optB88-vdW on rev-vdW-DF2 geometries run on uncoated AlN(10-10) substrate, ordered monolayer of C6H6O (R-OH → RO* + H*, R = phenyl, H* on a surface anion), molecular coverage 2.59 nm⁻², 2 per periodic cell (remark: this kind of calculation missed its lab check; such changes were mostly too negative) finished: change in work function on coating (the step in the vacuum level, with no band bending) = -0.83 eV
optB88-vdW on rev-vdW-DF2 geometries run on clean θ-TaN(0001) slab terminated in Ta, ordered monolayer of the amine C12H27N (R-NH2 → RNH2*, R = dodecyl), molecular coverage 4.48 nm⁻², 1 per periodic cell (remark: this kind of calculation missed its lab check; such changes were mostly too negative; noisy by about 0.05 eV) finished: change in work function on coating = -2.85 eV
optB88-vdW on rev-vdW-DF2 geometries run on bare rutile SnO2(110), ordered monolayer of the sulfonic acid C18H38O3S (R-SO3H → RSO3* + H*, R = octadecyl, H* on a surface anion), 4.66 molecules per nm², 2 per cell (remark: this kind of calculation missed its lab check; sensitive to the slab's thickness; such changes were mostly too negative; not every molecule is bonded to the surface) finished: change in work function on coating (the step in the vacuum level, with no band bending) = -1.25 eV
BEEF-vdW on rev-vdW-DF2 geometries run on adsorbate-free Co(0001) surface, ordered monolayer of the carboxylic acid C13H23F3O2 (R-COOH → RCOO* + ½ H2, R = 12,12,12-trifluorododecyl), molecular coverage 3.17 nm⁻², 1 per periodic cell (remark: this kind of calculation missed its lab check; such changes were mostly too negative) finished: change in work function on coating = -0.44 eV
rev-vdW-DF2 run on uncoated RuAl(110) substrate, ordered monolayer of the carboxylic acid C7HF5O2 (R-COOH → RCOO* + ½ H2, R = pentafluorophenyl), molecular coverage 3.99 nm⁻², 2 per periodic cell (remark: this kind of calculation missed its lab check; r2SCAN+rVV10's magnetism here may be an artefact; such changes were mostly too negative) finished: change in work function on coating = 0.16 eV
rev-vdW-DF2 run on uncoated GaN(10-10) substrate, ordered monolayer of the sulfonic acid C6H6O3S (R-SO3H → RSO3* + H*, R = phenyl, H* on a surface anion), molecular coverage 2.43 nm⁻², 2 per periodic cell (remark: this kind of calculation missed its lab check; such changes were mostly too negative) finished: change in work function on coating (the step in the vacuum level, with no band bending) = -0.61 eV
r²SCAN+rVV10 on rev-vdW-DF2 geometries run on adsorbate-free Al(111) surface, ordered monolayer of the carboxylic acid C7HF5O2 (R-COOH → RCOO* + ½ H2, R = pentafluorophenyl), molecular coverage 3.63 nm⁻², 2 per periodic cell (remark: this kind of calculation missed its lab check; such changes were mostly too negative; a thicker slab binds a little more weakly) finished: change in work function on coating = -0.10 eV
rev-vdW-DF2 run on monoclinic HfO2(-111), hydroxylated with 2.3 singly coordinated (terminal) OH and 2.3 bridging OH per nm², ordered monolayer of the aminosilane C22H49NSi (O-H* + R-SiMe2(NMe2) → O-SiMe2R* + HNMe2, R = octadecyl), molecular coverage 2.29 nm⁻², 1 per periodic cell (remark: this kind of calculation missed its lab check; such changes were mostly too negative) finished: change in work function on coating (the step in the vacuum level, with no band bending) = -0.37 eV
optB88-vdW on rev-vdW-DF2 geometries run on adsorbate-free Re(0001) surface, ordered monolayer of the amine C18H39N (R-NH2 → RNH2*, R = octadecyl), molecular coverage 3.81 nm⁻², 1 per periodic cell (remark: this kind of calculation missed its lab check; such changes were mostly too negative; noisy by about 0.05 eV) finished: change in work function on coating = -2.64 eV
r²SCAN+rVV10 on rev-vdW-DF2 geometries run on adsorbate-free Pt(111) surface, ordered monolayer of the phosphonic acid C10H6F17O3P (R-PO(OH)2 → RPO3H* + ½ H2, R = 1H,1H,2H,2H-perfluorodecyl), molecular coverage 2.5 nm⁻², 1 per periodic cell (remark: this kind of calculation missed its lab check; such changes were mostly too negative) finished: change in work function on coating = -0.09 eV
r²SCAN+rVV10 on rev-vdW-DF2 geometries run on adsorbate-free Rh(111) surface, ordered monolayer of the phosphonic acid C4H11O3P (R-PO(OH)2 → RPO3H* + ½ H2, R = butyl), molecular coverage 4.02 nm⁻², 1 per periodic cell (remark: this kind of calculation missed its lab check; such changes were mostly too negative) finished: change in work function on coating = -1.58 eV
optB88-vdW on rev-vdW-DF2 geometries run on β-Ga2O3, clean (010) surface, ordered monolayer of the phosphonic acid C18H39O3P (R-PO(OH)2 → RPO3H* + H*, R = octadecyl, H* on a surface anion), molecular coverage 1.46 nm⁻², 1 per periodic cell (remark: this kind of calculation missed its lab check; such changes were mostly too negative; protons moved, so the layer isn't quite the equation's product) finished: change in work function on coating (the step in the vacuum level, with no band bending) = -0.37 eV
rev-vdW-DF2 run on bare Ni(111), ordered monolayer of the phosphonic acid C12H27O3P (R-PO(OH)2 → RPO3* + H2, R = dodecyl), 3.85 molecules per nm², 1 per cell (remark: this kind of calculation missed its lab check; such changes were mostly too negative) finished: change in work function on coating = -0.72 eV
r²SCAN+rVV10 on rev-vdW-DF2 geometries run on adsorbate-free Au(111) surface, ordered monolayer of the carboxylic acid C13H10O2 (R-COOH → RCOO* + ½ H2, R = biphenyl-4-yl), molecular coverage 3.43 nm⁻², 1 per periodic cell (remark: this kind of calculation missed its lab check; such changes were mostly too negative; without the herringbone reconstruction) finished: change in work function on coating = -0.53 eV
BEEF-vdW on rev-vdW-DF2 geometries run on adsorbate-free Nb(110) surface, ordered monolayer of the amine C12H27N (R-NH2 → RNH2*, R = dodecyl), molecular coverage 5.21 nm⁻², 2 per periodic cell (remark: this kind of calculation missed its lab check; such changes were mostly too negative) finished: change in work function on coating = -2.77 eV
BEEF-vdW on rev-vdW-DF2 geometries run on bare (001)-oriented monoclinic ZrO2 surface, ordered monolayer of C6H6O (R-OH → RO* + H*, R = phenyl, H* on a surface anion), molecular coverage 2.48 nm⁻², 2 per periodic cell (remark: this kind of calculation missed its lab check; such changes were mostly too negative; the surface may rebuild to a lower form) finished: change in work function on coating (the step in the vacuum level, with no band bending) = -0.48 eV